Within r2SCAN+U, CuCdO2 (P2/c) is found to have a total magnetic moment per atom of 0.03 μ_B/atom. Within DFT (r2SCAN), BaSrYTaO6 (Pc) is found to have a mean atomic volume of 14.6 Å^3/atom. Within DFT (r2SCAN), Y5C3P (P2/m) is found to have a mean atomic volume of 19.4 Å^3/atom. LaYTa2O8 (C2) was studied in evGW0, where its calculated band-gap energy equals 6.57 eV. VMo2N4 (Pm) was studied in DFT (r2SCAN), where its mass density equals 6.90 g/cm^3, its energy of cohesion equals 5.79 eV per atom and its D(EF) equals 0.07 per eV per atom. NiCu4P2 (R-3m) was studied in r2SCAN+rVV10, where its mass density equals 7.17 g/cm^3, its energy above the convex hull of competing phases equals 76 meV/atom, its energy of cohesion equals 4.19 eV per atom and its D(EF) equals 0.35 per eV per atom. Within DFT (PBEsol), the (411) surface of Ca5PtSi2 (I4/mcm) is found to have a surface energy σ of 0.74 J/m^2. Within G0W0 with spin-orbit coupling, Bi2O3 (Pnma) is found to have a calculated band-gap energy of 3.98 eV. As measured, Bi2O3 (phase not stated) has a band gap of 2.8 eV (n-type electrode).